| crystal | space group | functional | result |
|---|---|---|---|
| rhombohedral Nb₃C₂ | R3̄m | DFT (r2SCAN) | density 7.75 g/cm³; cohesive energy 7.54 eV/atom; states at Fermi level 0.34 per eV per atom |
| orthorhombic MgNiGe | Pnma | DFT (r2SCAN) | density 5.76 g/cm³; energy above competing phases -9 meV/atom; cohesive energy 3.78 eV/atom; states at Fermi level 0.39 per eV per atom |
| orthorhombic Dy₂Tl | Pmmn | DFT (r2SCAN) | density 10.55 g/cm³; energy above competing phases 15 meV/atom; states at Fermi level 0.46 per eV per atom |
| rhombohedral Ni₃Hg₂S₂ | R3̄m | DFT (r2SCAN) | density 9.17 g/cm³; energy above competing phases 18 meV/atom; cohesive energy 3.26 eV/atom; states at Fermi level 0.43 per eV per atom |
| Ir5Sn7 | I4mm | DFT (r2SCAN) | density 12.44 g/cm³; cohesive energy 5.14 eV/atom; states at Fermi level 0.35 per eV per atom |
| orthorhombic ZrAsS | Immm | r2SCAN+rVV10 | density 5.73 g/cm³; energy above competing phases -54 meV/atom; cohesive energy 5.49 eV/atom; states at Fermi level 0.19 per eV per atom |
| cubic Pm₂AgHg | Fm3̄m | r2SCAN+rVV10 | density 9.61 g/cm³; energy above competing phases -1 meV/atom; states at Fermi level 0.87 per eV per atom |
| rhombohedral CdZnSeS | R3m | r2SCAN+rVV10 | density 5.08 g/cm³; energy above competing phases 84 meV/atom; cohesive energy 2.96 eV/atom |